{"formula": "Hf4GaC3", "sg": "No. 194", "xc": "isotropic Eliashberg theory in r2SCAN", "superconducting temperature by isotropic Eliashberg theory [K]": 0.0}
{"formula": "CdZnGe2P4", "sg": "No. 82", "case": "temperature: 600, bands: hse06, doping: 20", "xc": "Boltzmann transport with scattering in proportion to the density of states (r2SCAN's bands fitted to HSE06's, with spin-orbit coupling)", "Seebeck coefficient with 10²⁰ electrons per cm³ at 600 K, with scattering in proportion to the density of states [μV/K]": -70, "Seebeck coefficient with 10²⁰ holes per cm³ at 600 K, with scattering in proportion to the density of states [μV/K]": 146}
{"formula": "YGa3N4", "sg": "No. 8", "case": "temperature: 300", "xc": "HSE06 hybrid DFT", "lattice thermal conductivity along c at 300 K by the Boltzmann equation in HSE06 [W/(m K)]": 19.48}
{"formula": "gallium monosulfide", "sg": "No. 166", "xc": "r2SCAN+D4", "net magnetic moment [μB per atom]": 0.0}
{"formula": "Rb3Ag3As2", "sg": "No. 166", "xc": "TASK", "computed excess of the least direct gap over the band gap in TASK [eV]": 0.00}
{"formula": "lanarkite-type lead oxymolybdate", "case": "(11-1) surface", "xc": "r2SCAN meta-GGA", "ionization potential [eV]": 5.3}
{"formula": "Dy2CO", "sg": "No. 15", "xc": "HSE06 hybrid DFT", "remark": "4f levels left out", "computed band gap [eV]": 0.0}
{"formula": "CdGaSbS", "sg": "No. 31", "case": "temperature: 600, bands: hse06, carriers: holes, doping: 19", "xc": "perturbation theory (r2SCAN)", "electronic permittivity, as AMSET was given it": 9.2}
{"formula": "Li2ZnNb4O12", "sg": "No. 1", "xc": "r2SCAN meta-GGA", "shear modulus [GPa]": 65, "Young's modulus [GPa]": 165}
{"formula": "Rh2Pt7", "sg": "No. 12", "xc": "r2SCAN+rVV10", "shear modulus [GPa]": 96, "Young's modulus [GPa]": 257}
{"formula": "Rb2GeS3", "sg": "No. 12", "xc": "HSE06 hybrid DFT", "formation energy [eV per atom]": -1.0}
{"formula": "tetragonal barium yttrium tantalate", "xc": "r2SCAN with the gap of HSE06, with independent particles", "highest principal long-wave refractive index": 2.01, "energy of the single oscillator that stands for its dispersion [eV]": 9.6}
{"formula": "HfNb2C", "sg": "No. 65", "xc": "r2SCAN meta-GGA", "formation energy [eV per atom]": -0.4}
{"formula": "indium tellurate", "sg": "No. 136", "xc": "r2SCAN meta-GGA", "formation energy [eV per atom]": -1.6}
{"formula": "ilmenite-type zinc metagermanate", "sg": "No. 148", "xc": "an optimally tuned hybrid with spin-orbit coupling", "computed band gap [eV]": 5.3}
{"formula": "Pd5Se", "sg": "No. 12", "xc": "r2SCAN meta-GGA", "ratio of the second-greatest to the greatest of the three principal plasma energies": 0.97, "share of sunlight that a flat surface absorbs [%]": 36, "transmittance of daylight through a film 10 nm thick [%]": 23, "plasmonic quality −ε1/ε2 at 633 nm": 0.38, "reflectance at 633 nm [%]": 63, "contrast of the reflectance between polarisations at 633 nm [points]": 4}
{"formula": "Ba3Sn5", "sg": "No. 63", "xc": "r2SCAN meta-GGA", "coherence length without defects in r2SCAN [nm]": 497, "London penetration depth without defects in r2SCAN [nm]": 114, "product of λ and the phonons' mean square energy [meV²]": 52.3, "logarithmic mean energy of the phonons that couple in r2SCAN [meV]": 9.0}
{"formula": "barium ditelluride", "sg": "No. 140", "xc": "HSE06 hybrid DFT", "volume [Å³ per atom]": 39}
{"formula": "Na2InTi(PO4)3", "sg": "No. 9", "xc": "r2SCAN meta-GGA", "net magnetic moment [μB per atom]": 0.0}
{"formula": "Rh3CuZn4", "sg": "No. 139", "xc": "r2SCAN meta-GGA", "volume [Å³ per atom]": 13}
{"formula": "AgZn2BO4", "sg": "I-42m", "xc": "HSE06 hybrid DFT", "computed least direct gap [eV]": 3.10, "computed band gap with spin-orbit coupling [eV]": 2.08}
{"formula": "Mn3CoSi", "sg": "No. 198", "case": "(210) surface", "xc": "r2SCAN meta-GGA", "work function [eV]": 4.2}
{"formula": "BaAg2SiS4", "sg": "I222", "xc": "HSE06 hybrid DFT", "complexity factor of the electrons in HSE06": 1, "electron mass in HSE06, in the lightest direction [mₑ]": 0.22, "electron mass in HSE06, in the heaviest direction [mₑ]": 0.43, "least vertical distance from the electrons' band to the next, near its edge, in HSE06 [eV]": 1.35, "assured complexity factor of the electrons in HSE06": 1, "assured density-of-states mass of the electrons in HSE06 [mₑ]": 0.29}
{"formula": "RbNb4O5F", "sg": "P4/mmm", "xc": "r2SCAN meta-GGA", "bulk modulus [GPa]": 159}